Relaxed structures from a DFT study of Zn on Hf's site in HfZrO4 (P-1)

They can include metastable forms and reference structures, such as a clean host or a free molecule. Learned potentials proposed many of the starting structures, and made any amorphous part.

A periodic cell (Hf23O96ZnZr24, charge -1, atomic moments summing to 0.9 μB), relaxed in r2SCAN with forces of up to 0.13 eV/Å left:
144
Lattice="4.2063 -10.4216 -5.2528 -4.2767 -10.3946 5.2606 -6.9153 -0.0147 -10.4522" pbc="T T T"
Zr -3.56 -10.602 -14.166
O -2.624 -9.19 -12.842
O -4.356 -11.338 -12.263
O -4.316 -6.12 -12.263
Zr -0.938 -10.17 -12.029
Hf -3.156 -12.809 -11.557
Hf -3.127 -7.639 -11.572
O -4.868 -13.899 -11.251
O -4.88 -8.682 -11.255
O -6.783 -16.838 -10.598
O -6.72 -11.696 -10.553
O -1.588 -11.698 -10.588
O -6.705 -6.5 -10.564
O -6.679 -1.307 -10.556
O -2.03 -9.134 -10.319
O -3.887 -6.962 -9.652
O -3.906 -12.163 -9.648
Zn -5.552 -18.34 -9.405
Hf -5.626 -13.241 -9.358
Hf -5.603 -8.036 -9.366
Hf -0.471 -8.036 -9.379
Hf -5.596 -2.835 -9.362
Zr -2.74 -15.859 -8.951
Zr -2.69 -5.451 -8.951
Zr -7.828 -15.886 -8.925
Zr -7.83 -10.64 -8.903
Zr -2.702 -10.645 -8.947
Zr -7.829 -5.434 -8.929
O -4.462 -14.758 -8.658
O -4.436 -9.55 -8.654
O 0.696 -9.549 -8.672
O -4.419 -4.346 -8.663
O -1.123 -11.779 -7.967
O -6.228 -6.563 -7.951
O -1.102 -6.574 -7.967
O -6.298 -17.01 -7.924
O -6.26 -11.775 -7.944
O -6.228 -1.386 -7.95
O -6.761 -14.27 -7.706
O -1.632 -14.266 -7.733
O -6.73 -9.059 -7.705
O -1.604 -9.066 -7.718
O -6.728 -3.864 -7.715
O -3.446 -16.499 -7.03
O -8.571 -11.291 -6.987
O -3.427 -11.295 -7.02
O 1.703 -11.302 -7.046
O -8.539 -6.079 -7.022
O -3.403 -6.087 -7.022
Zr -5.194 -15.426 -6.744
Zr -5.155 -10.196 -6.726
Zr -0.022 -10.196 -6.748
Zr -5.13 -4.976 -6.744
Hf -2.286 -18.009 -6.32
Hf -7.4 -12.806 -6.291
Hf -2.271 -12.814 -6.312
Hf -7.322 -7.554 -6.304
Hf -2.239 -7.6 -6.315
O -9.078 -8.656 -6.129
O -3.995 -19.079 -6.016
O -9.118 -13.885 -6.006
O -3.99 -13.887 -6.028
O -3.953 -8.68 -6.024
O 1.174 -8.686 -6.042
O -3.943 -3.464 -6.034
O -0.711 -16.9 -5.35
O -5.838 -16.901 -5.317
O -5.835 -11.69 -5.331
O -0.697 -11.696 -5.346
O -5.756 -6.476 -5.339
O -0.675 -6.49 -5.349
O -6.308 -14.345 -5.095
O -1.169 -14.34 -5.113
O -6.276 -9.123 -5.1
O -1.152 -9.138 -5.11
O -6.266 -3.93 -5.1
O -1.133 -3.932 -5.118
O -8.073 -6.935 -4.465
O -3.029 -17.35 -4.418
O -8.146 -12.173 -4.391
O -3.022 -12.151 -4.417
O 2.121 -12.142 -4.438
O -2.989 -6.952 -4.412
O 2.124 -6.955 -4.439
O -2.981 -1.744 -4.423
Hf -4.749 -13.22 -4.129
Hf 0.412 -13.219 -4.145
Hf -4.713 -8.024 -4.124
Hf 0.419 -8.031 -4.144
Hf -4.705 -2.812 -4.136
Zr -1.84 -15.836 -3.699
Zr -7.016 -10.599 -3.686
Zr -1.82 -10.64 -3.703
Zr -1.8 -5.43 -3.709
O 1.565 -14.741 -3.451
O -3.567 -14.73 -3.416
O -8.722 -9.547 -3.42
O -3.543 -9.53 -3.415
O 1.578 -9.543 -3.442
O -3.533 -4.329 -3.427
O -0.253 -16.972 -2.741
O -5.371 -11.759 -2.711
O -0.244 -11.77 -2.726
O -5.347 -6.558 -2.718
O -0.224 -6.568 -2.732
O -0.763 -19.468 -2.503
O -5.871 -14.253 -2.475
O -0.738 -14.257 -2.489
O -0.727 -9.059 -2.49
O -5.853 -9.046 -2.477
O -0.705 -3.849 -2.499
O -2.559 -16.492 -1.787
O -7.678 -11.275 -1.768
O -2.546 -11.289 -1.787
O -2.529 -6.085 -1.787
Zr -4.28 -15.389 -1.499
Zr 0.841 -15.388 -1.51
Zr -4.28 -10.192 -1.506
Zr 0.868 -10.192 -1.52
Zr -4.258 -4.978 -1.506
Zr 0.891 -4.991 -1.533
Hf -1.358 -18.001 -1.054
Hf -6.503 -12.78 -1.072
Hf -1.367 -12.795 -1.07
Hf -1.354 -7.598 -1.076
Hf -1.342 -2.392 -1.069
O -3.088 -13.867 -0.782
O -3.069 -8.686 -0.77
O -3.06 -3.462 -0.797
O -4.936 -11.682 -0.087
O -0.28 -19.539 0.091
O -0.286 -14.305 0.135
O -5.397 -9.124 0.139
O -0.275 -9.129 0.132
O -0.247 -3.927 0.115
O -2.14 -12.109 0.825
O -2.116 -6.933 0.814
Hf -3.836 -13.229 1.116
Hf -3.838 -8.001 1.11
Zr -6.066 -10.623 1.548
O -2.665 -14.731 1.816
O -2.628 -9.474 1.882
O -4.473 -11.752 2.532
Zr -3.428 -10.2 3.762

A periodic cell (Hf23O96ZnZr24, charge +1, atomic moments summing to 0.9 μB), relaxed in r2SCAN with forces of up to 0.23 eV/Å left:
144
Lattice="4.2063 -10.4216 -5.2528 -4.2767 -10.3946 5.2606 -6.9153 -0.0147 -10.4522" pbc="T T T"
Zr -3.589 -10.635 -14.18
O -2.48 -9.127 -12.918
O -4.314 -11.299 -12.243
O -4.372 -6.107 -12.247
Zr -0.964 -10.206 -11.935
Hf -3.148 -7.604 -11.565
Hf -3.171 -12.808 -11.545
O -4.888 -13.864 -11.273
O -4.859 -8.691 -11.263
O -6.832 -16.83 -10.59
O -6.714 -11.709 -10.557
O -1.584 -11.681 -10.574
O -6.667 -1.294 -10.56
O -6.705 -6.496 -10.545
O -2.043 -9.144 -10.324
O -3.894 -6.949 -9.657
O -3.881 -12.202 -9.614
Zn -6.15 -18.306 -9.376
Hf -5.631 -13.238 -9.37
Hf -5.597 -8.035 -9.388
Hf -0.478 -8.032 -9.375
Hf -5.585 -2.809 -9.363
Zr -7.907 -15.826 -8.916
Zr -7.863 -10.658 -8.939
Zr -2.699 -10.647 -8.925
Zr -7.825 -5.432 -8.899
Zr -2.706 -5.441 -8.936
Zr -2.632 -15.71 -8.835
O -4.492 -14.887 -8.758
O -4.429 -9.553 -8.66
O 0.691 -9.538 -8.667
O -4.43 -4.321 -8.622
O -6.255 -11.765 -7.954
O -1.123 -11.803 -7.954
O -1.141 -6.577 -7.959
O -6.39 -16.922 -7.891
O -6.236 -6.585 -7.928
O -6.191 -1.347 -7.948
O -6.736 -9.074 -7.756
O -1.635 -14.287 -7.723
O -6.744 -14.242 -7.722
O -1.621 -9.07 -7.717
O -6.732 -3.847 -7.695
O -3.493 -16.583 -7.116
O -8.565 -11.293 -7.016
O -3.413 -11.284 -6.998
O 1.692 -11.302 -7.049
O -3.462 -6.096 -7.009
O -8.526 -6.091 -6.903
Zr -5.229 -15.456 -6.765
Zr -5.14 -10.214 -6.759
Zr -0.031 -10.193 -6.747
Zr -5.171 -4.987 -6.732
Hf -7.392 -7.72 -6.39
Hf -2.274 -18.031 -6.306
Hf -7.401 -12.798 -6.31
Hf -2.259 -12.803 -6.285
Hf -2.261 -7.6 -6.31
O -3.961 -13.938 -6.065
O -9.097 -8.654 -6.052
O -3.991 -19.12 -6.013
O -9.103 -13.876 -5.981
O 1.128 -8.667 -6.048
O -4.008 -8.642 -6.034
O -3.946 -3.47 -6.035
O -5.843 -16.91 -5.32
O -0.709 -16.904 -5.335
O -5.775 -11.745 -5.345
O -0.688 -11.693 -5.331
O -0.708 -6.484 -5.336
O -6.114 -6.525 -5.198
O -6.313 -14.361 -5.106
O -1.158 -14.342 -5.116
O -6.284 -9.195 -5.131
O -1.185 -9.133 -5.106
O -6.233 -3.904 -5.088
O -1.157 -3.918 -5.118
O -2.99 -1.705 -4.462
O -3.048 -17.339 -4.45
O -3.012 -12.177 -4.42
O 2.129 -12.154 -4.421
O -8.146 -12.08 -4.416
O -3.051 -6.918 -4.416
O 2.102 -6.946 -4.436
Hf -4.708 -13.295 -4.157
Hf 0.414 -13.23 -4.132
Hf -4.729 -8.03 -4.119
Hf 0.405 -8.028 -4.139
Hf -4.66 -2.791 -4.141
O -8.386 -8.064 -3.804
Zr -1.825 -15.847 -3.702
Zr -6.776 -10.732 -3.717
Zr -1.816 -10.639 -3.704
Zr -1.803 -5.422 -3.705
O -3.563 -14.763 -3.419
O 1.571 -14.762 -3.429
O -3.564 -9.546 -3.438
O 1.578 -9.538 -3.435
O -8.413 -9.345 -3.378
O -3.539 -4.315 -3.402
O -0.256 -16.972 -2.733
O -5.311 -11.807 -2.715
O -0.233 -11.773 -2.725
O -5.325 -6.558 -2.679
O -0.233 -6.562 -2.724
O -0.765 -19.454 -2.517
O -5.878 -14.263 -2.481
O -0.742 -14.265 -2.496
O -5.835 -9.067 -2.486
O -0.731 -9.058 -2.495
O -0.729 -3.842 -2.491
O -7.687 -11.273 -1.853
O -2.59 -16.506 -1.807
O -2.531 -11.279 -1.786
O -2.508 -6.076 -1.767
Zr -4.299 -15.392 -1.493
Zr 0.838 -15.397 -1.5
Zr -4.238 -10.175 -1.483
Zr 0.86 -10.194 -1.524
Zr -4.204 -4.994 -1.463
Zr 0.863 -4.974 -1.506
Hf -1.413 -18.003 -1.085
Hf -6.513 -12.784 -1.075
Hf -1.373 -12.81 -1.08
Hf -1.339 -7.601 -1.068
Hf -1.332 -2.373 -1.074
O -3.1 -13.88 -0.789
O -3.068 -8.656 -0.789
O -3.044 -3.457 -0.776
O -4.944 -11.67 -0.098
O -0.412 -19.572 0.071
O -0.29 -14.3 0.128
O -5.393 -9.115 0.133
O -0.263 -9.134 0.111
O -0.24 -3.921 0.141
O -2.142 -12.139 0.805
O -2.091 -6.945 0.853
Hf -3.864 -13.206 1.11
Hf -3.822 -8.007 1.12
Zr -6.054 -10.602 1.555
O -2.697 -14.696 1.841
O -2.663 -9.529 1.81
O -4.483 -11.745 2.527
Zr -3.386 -10.148 3.751

A periodic cell (Hf23O96ZnZr24, charge -2), relaxed in r2SCAN with forces of up to 0.14 eV/Å left:
144
Lattice="4.2063 -10.4216 -5.2528 -4.2767 -10.3946 5.2606 -6.9153 -0.0147 -10.4522" pbc="T T T"
Zr -3.551 -10.589 -14.186
O -2.622 -9.179 -12.847
O -4.355 -11.332 -12.261
O -4.326 -6.125 -12.26
Zr -0.933 -10.168 -12.024
Hf -3.159 -12.805 -11.559
Hf -3.125 -7.633 -11.57
O -4.871 -13.894 -11.253
O -4.879 -8.681 -11.255
O -6.784 -16.846 -10.588
O -6.722 -11.693 -10.559
O -1.588 -11.698 -10.585
O -6.705 -6.497 -10.565
O -6.652 -1.301 -10.56
O -2.029 -9.132 -10.318
O -3.906 -12.159 -9.649
O -3.889 -6.962 -9.649
Zn -5.505 -18.329 -9.356
Hf -5.627 -13.241 -9.357
Hf -5.612 -8.034 -9.362
Hf -0.466 -8.034 -9.376
Hf -5.597 -2.827 -9.364
Zr -2.723 -15.857 -8.955
Zr -7.825 -15.891 -8.918
Zr -7.849 -10.639 -8.912
Zr -2.703 -10.644 -8.947
Zr -7.828 -5.437 -8.922
Zr -2.692 -5.449 -8.947
O -4.457 -14.746 -8.651
O 0.698 -9.551 -8.675
O -4.431 -9.544 -8.656
O -4.422 -4.348 -8.662
O -1.122 -11.769 -7.968
O -6.243 -6.569 -7.953
O -1.103 -6.573 -7.963
O -6.297 -16.991 -7.903
O -6.251 -11.777 -7.948
O -6.223 -1.383 -7.945
O -6.764 -14.266 -7.705
O -1.614 -14.25 -7.723
O -6.733 -9.066 -7.718
O -1.605 -9.063 -7.719
O -6.731 -3.861 -7.714
O -3.434 -16.483 -7.011
O -8.562 -11.297 -7
O -3.427 -11.291 -7.02
O 1.705 -11.294 -7.042
O -8.547 -6.07 -7.012
O -3.404 -6.087 -7.021
Zr -0.02 -10.19 -6.75
Zr -5.191 -15.426 -6.747
Zr -5.166 -10.193 -6.733
Zr -5.144 -4.99 -6.74
Hf -2.282 -18.001 -6.318
Hf -7.397 -12.801 -6.297
Hf -2.269 -12.808 -6.311
Hf -7.404 -7.596 -6.283
Hf -2.241 -7.6 -6.313
O -9.079 -8.677 -6.088
O 1.145 -8.66 -6.056
O -3.993 -19.071 -6.012
O -9.113 -13.887 -6.005
O -3.988 -13.88 -6.026
O -3.954 -8.68 -6.027
O -3.942 -3.471 -6.031
O -5.836 -16.9 -5.308
O -0.71 -16.894 -5.346
O -5.831 -11.694 -5.334
O -0.696 -11.691 -5.346
O -5.746 -6.481 -5.342
O -0.68 -6.487 -5.346
O -6.304 -14.347 -5.096
O -1.163 -14.334 -5.106
O -6.277 -9.132 -5.1
O -1.162 -9.138 -5.109
O -6.264 -3.924 -5.1
O -1.131 -3.93 -5.115
O -3.023 -17.352 -4.41
O -8.14 -12.173 -4.389
O -3.02 -12.15 -4.412
O 2.131 -12.137 -4.44
O -2.989 -6.954 -4.408
O 2.116 -6.952 -4.433
O -8.034 -6.912 -4.424
O -2.974 -1.744 -4.417
Hf -4.748 -13.22 -4.13
Hf 0.422 -13.215 -4.145
Hf -4.724 -8.018 -4.133
Hf 0.416 -8.03 -4.147
Hf -4.7 -2.807 -4.135
Zr -1.833 -15.838 -3.693
Zr -7.016 -10.599 -3.68
Zr -1.821 -10.636 -3.703
Zr -1.8 -5.426 -3.707
O -3.566 -14.731 -3.419
O 1.565 -14.74 -3.45
O -8.713 -9.558 -3.388
O -3.551 -9.535 -3.424
O 1.566 -9.546 -3.446
O -3.531 -4.328 -3.426
O -0.246 -16.97 -2.738
O -5.371 -11.758 -2.711
O -0.244 -11.77 -2.729
O -5.336 -6.554 -2.711
O -0.227 -6.569 -2.732
O -0.759 -19.452 -2.52
O -5.87 -14.253 -2.474
O -0.736 -14.257 -2.487
O -0.734 -9.057 -2.491
O -5.855 -9.04 -2.479
O -0.704 -3.852 -2.494
O -2.555 -16.487 -1.784
O -7.673 -11.279 -1.756
O -2.543 -11.282 -1.781
O -2.522 -6.072 -1.782
Zr -4.275 -15.391 -1.499
Zr 0.837 -15.395 -1.503
Zr -4.28 -10.186 -1.508
Zr 0.871 -10.189 -1.523
Zr -4.252 -4.968 -1.498
Zr 0.891 -4.988 -1.53
Hf -6.503 -12.784 -1.065
Hf -1.366 -12.798 -1.071
Hf -1.354 -7.595 -1.079
Hf -1.321 -2.372 -1.071
Hf -1.351 -18.015 -1.046
O -3.092 -13.866 -0.789
O -3.084 -8.659 -0.803
O -3.05 -3.452 -0.796
O -4.932 -11.681 -0.088
O -0.396 -19.574 0.06
O -0.285 -14.311 0.136
O -5.399 -9.124 0.13
O -0.278 -9.126 0.125
O -0.246 -3.926 0.118
O -2.124 -12.146 0.824
O -2.108 -6.943 0.819
Hf -3.834 -13.227 1.123
Hf -3.83 -8.018 1.108
Zr -6.048 -10.621 1.555
O -2.667 -14.738 1.818
O -2.671 -9.542 1.791
O -4.481 -11.761 2.528
Zr -3.371 -10.127 3.772

A periodic cell (Hf23O96ZnZr24), relaxed in r2SCAN with forces of up to 0.11 eV/Å left:
144
Lattice="4.2063 -10.4216 -5.2528 -4.2767 -10.3946 5.2606 -6.9153 -0.0147 -10.4522" pbc="T T T"
Zr -3.538 -10.592 -14.198
O -2.438 -9.142 -12.899
O -4.311 -11.315 -12.268
O -4.355 -6.133 -12.269
Zr -1.015 -10.252 -11.887
Hf -3.184 -12.833 -11.554
Hf -3.129 -7.61 -11.563
O -4.865 -13.929 -11.242
O -4.841 -8.701 -11.247
O -6.778 -16.86 -10.579
O -6.717 -11.698 -10.557
O -1.613 -11.708 -10.559
O -6.708 -6.51 -10.559
O -6.675 -1.334 -10.559
O -2.051 -9.152 -10.3
O -3.883 -17.31 -9.715
O -3.918 -12.162 -9.652
O -3.889 -6.949 -9.658
Hf -5.639 -13.235 -9.351
Hf -5.606 -8.029 -9.362
Hf -0.479 -8.027 -9.382
Hf -5.592 -2.841 -9.365
Zn -5.655 -18.145 -9.281
Zr -7.869 -15.855 -8.921
Zr -2.745 -15.853 -8.942
Zr -2.722 -10.655 -8.911
Zr -7.846 -10.631 -8.893
Zr -7.836 -5.457 -8.923
Zr -2.687 -5.442 -8.947
O 0.689 -9.543 -8.69
O -4.417 -4.341 -8.655
O -4.46 -14.734 -8.637
O -4.428 -9.535 -8.646
O -1.122 -11.784 -7.963
O -1.101 -6.571 -7.97
O -6.336 -16.923 -7.873
O -6.265 -11.753 -7.946
O -6.233 -6.551 -7.941
O -6.188 -1.358 -7.948
O -6.771 -14.251 -7.713
O -1.614 -14.268 -7.716
O -1.6 -9.063 -7.716
O -6.721 -9.046 -7.694
O -6.735 -3.858 -7.71
O -8.626 -11.394 -7.057
O 1.688 -11.322 -7.072
O -3.455 -16.499 -7.025
O -3.426 -11.301 -7.013
O -8.609 -6.216 -7.042
O -3.395 -6.073 -7.02
Zr -0.025 -10.196 -6.752
Zr -5.192 -15.407 -6.738
Zr -5.137 -10.174 -6.74
Zr -5.125 -4.973 -6.747
Hf -2.299 -18.019 -6.331
Hf -7.414 -12.821 -6.31
Hf -2.252 -12.818 -6.303
Hf -7.307 -7.556 -6.255
Hf -2.222 -7.591 -6.317
O -4.039 -19.093 -6.09
O -3.961 -3.425 -6.057
O -9.11 -13.916 -5.983
O -3.975 -13.882 -6.018
O -3.924 -8.671 -6.03
O 1.166 -8.689 -6.046
O -8.766 -9.079 -5.731
O -0.72 -16.908 -5.353
O -5.84 -16.907 -5.309
O -5.829 -11.69 -5.341
O -0.687 -11.695 -5.34
O -5.759 -6.487 -5.347
O -0.662 -6.472 -5.346
O -6.296 -14.348 -5.099
O -1.163 -14.342 -5.101
O -6.192 -9.128 -5.099
O -1.148 -9.131 -5.105
O -6.256 -3.928 -5.093
O -1.155 -3.899 -5.134
O 2.116 -6.941 -4.451
O -3.024 -1.689 -4.49
O -3.04 -17.367 -4.435
O -8.131 -12.176 -4.41
O -3.02 -12.142 -4.418
O 2.125 -12.125 -4.439
O -2.979 -6.929 -4.426
O -8.791 -9.473 -4.285
Hf -4.725 -13.24 -4.136
Hf 0.422 -13.227 -4.133
Hf -4.679 -8.008 -4.121
Hf 0.425 -8.03 -4.143
Hf -4.698 -2.826 -4.12
Zr -6.913 -10.642 -3.791
Zr -1.839 -15.852 -3.703
Zr -1.807 -10.641 -3.703
Zr -1.788 -5.418 -3.715
O -3.564 -14.738 -3.419
O 1.587 -14.731 -3.413
O -3.526 -9.508 -3.4
O 1.622 -9.515 -3.427
O -3.518 -4.311 -3.424
O -0.26 -16.981 -2.738
O -5.389 -11.752 -2.739
O -0.229 -11.769 -2.724
O -5.35 -6.563 -2.715
O -0.225 -6.564 -2.733
O -0.765 -19.477 -2.527
O -0.734 -14.264 -2.486
O -5.871 -14.237 -2.48
O -5.877 -9.058 -2.501
O -0.704 -9.064 -2.488
O -0.713 -3.841 -2.502
O -7.74 -11.183 -1.908
O -2.568 -16.496 -1.797
O -2.562 -11.307 -1.816
O -2.541 -6.107 -1.813
Zr -4.28 -15.377 -1.496
Zr 0.827 -15.407 -1.507
Zr -4.272 -10.181 -1.511
Zr 0.885 -10.191 -1.515
Zr -4.255 -4.99 -1.497
Zr 0.872 -4.988 -1.524
Hf -1.372 -18.015 -1.061
Hf -1.366 -12.785 -1.077
Hf -6.535 -12.747 -1.105
Hf -1.353 -7.596 -1.081
Hf -1.352 -2.396 -1.069
O -3.081 -13.874 -0.776
O -3.049 -3.481 -0.775
O -3.038 -8.732 -0.734
O -4.96 -11.674 -0.114
O -0.313 -19.558 0.029
O -0.293 -14.304 0.133
O -5.395 -9.119 0.122
O -0.257 -9.124 0.135
O -0.252 -3.94 0.122
O -2.173 -12.057 0.779
O -2.14 -6.897 0.772
Hf -3.847 -13.208 1.099
Hf -3.826 -8.012 1.116
Zr -6.075 -10.61 1.536
O -2.673 -14.696 1.829
O -2.563 -9.367 2.011
O -4.475 -11.736 2.523
Zr -3.437 -10.22 3.761

A periodic cell (Hf11O48ZnZr12), relaxed in r2SCAN with forces of up to 0.38 eV/Å left:
72
Lattice="-6.0065 5.1987 -5.2178 -6.0416 -5.2094 -5.2139 -3.3502 0.0228 10.493" pbc="T T T"
O -10.702 1.113 -8.449
O -8.535 -0.81 -7.127
Zr -10.235 0.132 -6.572
Hf -7.363 -2.439 -6.291
Hf -7.334 2.814 -6.309
O -9.055 1.718 -6.041
O -10.938 -1.304 -5.272
O -6.491 -3.996 -5.235
O -6.228 1.302 -5.095
O -11.343 1.276 -5.024
O -8.161 -1.7 -4.453
O -8.072 3.46 -4.429
Hf -9.823 -2.843 -4.113
Hf -9.79 2.395 -4.092
Zr -6.899 -0.246 -3.699
Zr -12.051 -0.235 -3.633
O -8.624 0.884 -3.404
O -10.454 -1.372 -2.687
O -5.384 -1.36 -2.658
O -5.284 3.805 -2.677
O -5.821 1.334 -2.489
O -10.928 1.354 -2.437
O -5.912 -4.015 -2.345
O -12.767 -0.901 -1.755
O -7.677 -0.909 -1.791
O -2.477 -0.851 -1.777
O -7.623 4.272 -1.829
Zr -9.358 0.23 -1.5
Zr -4.227 0.202 -1.524
Zr -14.497 0.275 -1.411
Hf -6.455 2.797 -1.079
Hf -6.442 -2.307 -1.032
O -3.108 1.807 -0.851
O -8.091 -3.518 -0.772
O -8.161 1.716 -0.766
O -9.98 -1.308 -0.083
O -4.868 -1.27 -0.066
O -5.365 1.266 0.14
O -10.478 1.239 0.174
O -7.214 -1.696 0.814
O -12.346 -1.638 0.846
O -7.206 3.481 0.818
Hf -8.891 -2.862 1.098
Hf -8.914 2.416 1.121
Zr -10.971 -0.297 1.537
Zr -0.838 -0.23 1.453
Zr -6.007 -0.201 1.569
O -2.6 0.877 1.79
O -7.731 -4.304 1.871
O -7.743 0.904 1.855
O -9.524 -1.357 2.501
O -4.438 -1.353 2.525
O -9.535 3.847 2.552
O -10.047 -3.809 2.721
O -10.083 1.345 2.766
O -4.914 1.351 2.756
O -6.756 -0.889 3.483
Zr -3.297 0.203 3.708
Zr -8.453 0.268 3.771
Hf -5.579 -2.394 4.205
Hf -5.544 2.824 4.163
O -7.247 -3.524 4.521
O -7.239 1.745 4.486
O -3.935 -1.285 5.118
O -9.205 -1.201 5.104
O -9.072 3.923 5.169
O -4.424 1.282 5.343
O -6.165 -1.754 6.102
Zn -7.977 -2.396 6.166
Hf -8.014 2.409 6.379
Zr -5.095 -0.21 6.775
O -6.848 0.884 7.05

A periodic cell (Hf11O48ZnZr12, charge +2), relaxed in r2SCAN with forces of up to 0.40 eV/Å left:
72
Lattice="-6.0065 5.1987 -5.2178 -6.0416 -5.2094 -5.2139 -3.3502 0.0228 10.493" pbc="T T T"
O -8.509 -0.928 -6.954
Zr -10.236 0.177 -6.693
Hf -7.3 -2.467 -6.288
Hf -7.377 2.756 -6.276
O -9.049 1.694 -5.971
O -10.894 -1.317 -5.28
O -6.172 -3.979 -5.163
O -6.25 1.161 -5.117
O -11.343 1.254 -5.016
O -7.919 -1.768 -4.444
O -8.113 3.513 -4.444
Hf -9.746 -2.822 -4.123
Hf -9.774 2.38 -4.094
Zn -4.881 -3.018 -3.712
Zr -11.924 -0.265 -3.655
Zr -6.877 -0.23 -3.568
O -8.588 0.894 -3.335
O -10.416 -1.348 -2.693
O -5.334 3.802 -2.682
O -5.397 -1.375 -2.584
O -10.92 1.359 -2.473
O -5.798 1.333 -2.437
O -5.961 -3.981 -2.305
O -2.54 -1.007 -1.937
O -7.697 4.252 -1.793
O -7.706 -0.934 -1.724
O -12.708 -0.773 -1.668
Zr -4.242 0.147 -1.498
Zr -14.561 0.065 -1.398
Zr -9.361 0.254 -1.442
Hf -6.47 -2.415 -0.989
Hf -6.452 2.831 -1.044
O -2.943 1.666 -0.81
O -8.187 1.764 -0.723
O -8.148 -3.557 -0.596
O -4.882 -1.285 -0.041
O -10.022 -1.23 -0.022
O -5.289 1.312 0.138
O -10.617 1.362 0.131
O -7.279 3.63 0.829
O -12.326 -1.8 0.92
O -7.228 -1.669 0.871
Hf -8.968 -2.664 1.143
Hf -8.974 2.428 1.106
Zr -5.984 -0.152 1.526
Zr -11.222 -0.189 1.617
Zr -0.867 -0.221 1.565
O -7.727 0.981 1.793
O -12.923 0.796 1.881
O -2.575 0.92 1.881
O -7.592 -4.104 2.028
O -4.422 -1.363 2.554
O -9.579 -1.309 2.619
O -9.5 3.921 2.564
O -10.065 -3.878 2.712
O -10.061 1.421 2.733
O -4.875 1.4 2.756
O -7.494 -3.33 3.319
O -6.642 -0.698 3.425
Zr -8.408 0.327 3.68
Zr -3.339 0.247 3.755
Hf -5.619 -2.358 4.01
Hf -5.545 2.837 4.204
O -7.296 1.85 4.438
O -8.556 -1.26 5.125
O -4.291 -1.248 5.234
O -9.126 3.856 5.209
O -4.467 1.357 5.374
O -7.279 -1.97 5.454
Hf -8.031 2.38 6.377
Zr -5.098 -0.064 6.828
O -6.906 0.785 7.011

A periodic cell (Hf11O48ZnZr12, charge +2), relaxed in HSE06 with forces of up to 0.23 eV/Å left:
72
Lattice="-6.0065 5.1987 -5.2178 -6.0416 -5.2094 -5.2139 -3.3502 0.0228 10.493" pbc="T T T"
O -8.588 -0.819 -7.146
Zr -10.321 0.23 -6.697
Hf -7.424 -2.32 -6.331
Hf -7.35 2.798 -6.327
O -9.049 1.686 -6.01
O -10.944 -1.239 -5.329
O -6.33 -3.968 -5.212
O -11.365 1.295 -5.054
O -6.236 1.319 -5.096
O -8.152 -1.666 -4.47
O -8.125 3.569 -4.51
Hf -9.778 2.405 -4.154
Hf -9.831 -2.799 -4.127
Zn -5.469 -2.662 -3.993
Zr -6.929 -0.157 -3.697
Zr -12.06 -0.194 -3.644
O -8.573 0.972 -3.353
O -10.503 -1.326 -2.719
O -5.316 3.91 -2.735
O -5.429 -1.253 -2.648
O -10.887 1.357 -2.486
O -5.768 1.395 -2.485
O -5.854 -3.894 -2.419
O -2.578 -1 -1.998
O -7.697 4.268 -1.852
O -12.802 -0.876 -1.764
O -7.723 -0.936 -1.828
Zr -9.315 0.229 -1.494
Zr -4.246 0.195 -1.542
Zr -14.549 0.171 -1.435
Hf -6.454 2.844 -1.081
Hf -6.451 -2.348 -1.044
O -3.055 1.727 -0.836
O -8.097 -3.547 -0.676
O -8.141 1.731 -0.722
O -9.981 -1.263 -0.094
O -4.877 -1.242 -0.086
O -10.429 1.288 0.148
O -5.363 1.294 0.149
O -12.309 -1.694 0.84
O -7.202 -1.641 0.817
O -7.265 3.604 0.789
Hf -8.862 -2.781 1.127
Hf -8.88 2.39 1.157
Zr -11.01 -0.254 1.51
Zr -0.892 -0.209 1.508
Zr -5.993 -0.17 1.558
O -12.677 1.062 1.737
O -7.683 0.919 1.894
O -2.568 0.973 1.874
O -7.657 -4.138 2.073
O -9.55 -1.336 2.539
O -4.414 -1.328 2.528
O -9.514 3.931 2.574
O -10.083 -3.834 2.738
O -9.998 1.371 2.769
O -4.896 1.352 2.767
O -6.756 -0.961 3.557
Zr -3.303 0.282 3.72
Zr -8.445 0.253 3.795
Hf -5.436 -2.394 4.04
Hf -5.553 2.846 4.16
O -7.252 1.749 4.476
O -7.021 -3.653 4.709
O -9.234 -1.175 5.127
O -9.109 3.93 5.174
O -4.257 -1.257 5.261
O -4.398 1.332 5.36
O -6.928 -3.133 6.036
Hf -8.009 2.439 6.356
Zr -5.043 -0.02 6.86
O -6.86 0.821 6.988
